{"compound": "baddeleyite-type hafnia", "system": "biaxial ε_∥ = +1.2%, (001) plane", "method": "DFT (PBEsol)", "remark": "doubtful", "harmonic average of the effective mass of holes over crystal directions [m0]": 2.479}
{"compound": "Al3PAs2", "space_group": "No. 44", "method": "revPBE", "harmonic average of the effective mass of holes over crystal directions [m0]": 0.268, "Voigt–Reuss–Hill shear modulus [GPa]": 41.74, "VRH Young's modulus [GPa]": 104.3}
{"compound": "α-sodium hydroxide", "space_group": "No. 63", "system": "sheared by +5.4% between the [100] and [010] axes", "method": "DFT (PBE)", "remark": "doubtful", "harmonic average of the effective mass of holes over crystal directions [m0]": 1.421}
{"compound": "MgScGaO4", "space_group": "No. 160", "system": "+3% biaxial strain parallel to (0001), zero out-of-plane strain", "method": "mBJ", "harmonic average of the effective mass of holes over crystal directions [m0]": 1.724}
{"compound": "CuNbO3", "space_group": "No. 167", "method": "SCAN", "remark": "doubtful", "harmonic average of the effective mass of holes over crystal directions [m0]": 2.426}
{"compound": "AuCuIn2O4", "space_group": "C2/m", "system": "-1.6% uniaxial strain along [100]", "method": "DFT (PBEsol)", "remark": "doubtful: the gap is so narrow that the bands may be inverted", "harmonic average of the effective mass of holes over crystal directions [m0]": 1.088}
{"compound": "Li4AsH", "space_group": "No. 88", "system": "-1.5% axial strain in the [001] direction", "method": "AM05", "harmonic average of the effective mass of holes over crystal directions [m0]": 1.042, "E_strained − E_unstrained [meV/atom]": 0.848, "uniaxial stress (tension positive) [GPa]": -0.895}
{"compound": "Pb3SnTi2O9", "space_group": "Cmmm", "system": "at 4.5 GPa", "method": "r2SCAN meta-GGA", "remark": "doubtful", "harmonic average of the effective mass of holes over crystal directions [m0]": 0.513}
{"compound": "Hf3SnO8", "space_group": "No. 38", "method": "r2SCAN meta-GGA", "remark": "doubtful", "harmonic average of the effective mass of holes over crystal directions [m0]": 1.531}
{"compound": "Zn4S2SeTe", "space_group": "R3m", "method": "DFT (PBE)", "remark": "doubtful: the gap is so narrow that the bands may be inverted", "harmonic average of the effective mass of holes over crystal directions [m0]": 0.228}
{"compound": "CaPbZrTiO6", "space_group": "Pmm2", "method": "DFT (PBE)", "harmonic average of the effective mass of holes over crystal directions [m0]": 0.525}
{"compound": "KBiZr2O6", "space_group": "No. 38", "method": "DFT (PBE)", "harmonic average of the effective mass of holes over crystal directions [m0]": 1.851}
{"compound": "ordered GeS0.25Se0.75", "space_group": "No. 6", "system": "biaxial ε_∥ = -2.4%, (001) plane", "method": "rev-vdW-DF2", "remark": "doubtful: the gap is so narrow that the bands may be inverted", "harmonic average of the effective mass of holes over crystal directions [m0]": 0.289}
{"compound": "LiSe2O2Cl", "space_group": "No. 44", "method": "PBEsol+D3(BJ)", "harmonic average of the effective mass of holes over crystal directions [m0]": 1.088}
{"compound": "SnSe (tin monoselenide)", "system": "2D slab, both in-plane lattice constants changed by -2%", "method": "DFT (PBEsol)", "harmonic average of the effective mass of holes over crystal directions [m0]": 0.096}
{"compound": "ordered Al0.5Ga0.5P", "space_group": "No. 115", "system": "biaxial ε_∥ = -3%, (001) plane", "method": "WC", "harmonic average of the effective mass of holes over crystal directions [m0]": 0.282, "E_strained − E_unstrained [meV/atom]": 16.39, "average in-plane stress (tensile positive) [GPa]": -4.364}
{"compound": "rocksalt potassium bromide", "method": "DFT (PBE)", "harmonic average of the effective mass of holes over crystal directions [m0]": 1.358}
{"compound": "LiHTaNbO6", "space_group": "R3", "method": "DFT (PBE)", "harmonic average of the effective mass of holes over crystal directions [m0]": 1.661}
{"compound": "paraelectric lithium tantalate", "system": "at a pressure of 16 GPa", "method": "DFT (PBEsol)", "harmonic average of the effective mass of holes over crystal directions [m0]": 0.674}
{"compound": "spinel germanium(IV) nitride", "method": "GLLB-SC", "remark": "doubtful", "harmonic average of the effective mass of holes over crystal directions [m0]": 0.885}
{"compound": "CdZnAl4O8", "space_group": "No. 216", "method": "RPBE", "remark": "doubtful", "harmonic average of the effective mass of holes over crystal directions [m0]": 0.900}
{"compound": "BaSrHf2O6", "space_group": "No. 123", "system": "biaxial ε_∥ = -1.6%, (110) plane", "method": "DFT (PBEsol)", "harmonic average of the effective mass of holes over crystal directions [m0]": 1.186, "E_strained − E_unstrained [meV/atom]": 8.407, "average in-plane stress (tensile positive) [GPa]": -5.939}
{"compound": "ordered SnS0.75Se0.25", "space_group": "No. 44", "method": "rev-vdW-DF2", "remark": "doubtful: the gap is so narrow that the bands may be inverted", "harmonic average of the effective mass of holes over crystal directions [m0]": 0.112}
{"compound": "ordered Sc0.8In0.2N", "space_group": "No. 166", "system": "-1.5% axial strain in the [11-20] direction", "method": "r2SCAN meta-GGA", "harmonic average of the effective mass of holes over crystal directions [m0]": 0.407, "E_strained − E_unstrained [meV/atom]": 3.503, "uniaxial stress (tension positive) [GPa]": -6.030}
{"compound": "GaAl2P3", "space_group": "No. 119", "method": "r2SCAN meta-GGA", "harmonic average of the effective mass of holes over crystal directions [m0]": 0.318, "Voigt–Reuss–Hill shear modulus [GPa]": 52.00, "VRH Young's modulus [GPa]": 130.8, "elastic modulus C11 [GPa]": 171.2, "elastic modulus C12 [GPa]": 32.71}
{"compound": "Cs2SnGeCl6", "space_group": "Pm", "method": "MS2", "remark": "doubtful", "harmonic average of the effective mass of holes over crystal directions [m0]": 1.752}
{"compound": "ordered Al0.25Ga0.75N", "space_group": "No. 156", "system": "-0.75% axial strain in the [11-20] direction", "method": "DFT (PBE)", "harmonic average of the effective mass of holes over crystal directions [m0]": 0.533}
{"compound": "HgIn2Se4 (mercury indium selenide)", "space_group": "No. 82", "method": "DFT (PBE)", "harmonic average of the effective mass of holes over crystal directions [m0]": 0.212}
{"compound": "Sb2S3", "system": "sheet", "method": "DFT (PBE)", "remark": "doubtful", "harmonic average of the effective mass of holes over crystal directions [m0]": 0.442}
{"compound": "ScY2InO6", "space_group": "R3", "method": "r2SCAN meta-GGA", "remark": "doubtful", "harmonic average of the effective mass of holes over crystal directions [m0]": 3.136}
{"compound": "Al5P2As2Sb", "space_group": "No. 119", "system": "in the unit cell of Ga5P2As2Sb", "method": "PW91", "remark": "doubtful", "harmonic average of the effective mass of holes over crystal directions [m0]": 0.404}
{"compound": "InGaAl2O6", "space_group": "Cm", "system": "-0.5% biaxial strain in the (001) plane", "method": "DFT (PBE)", "harmonic average of the effective mass of holes over crystal directions [m0]": 4.678, "E_strained − E_unstrained [meV/atom]": 0.498, "average in-plane stress (tensile positive) [GPa]": -1.153}